CaCdI4 [C2/m, no. 12], sheet, 2 layers by r²SCAN+D3(BJ) -> conduction band minimum below the vacuum level 3.94 eV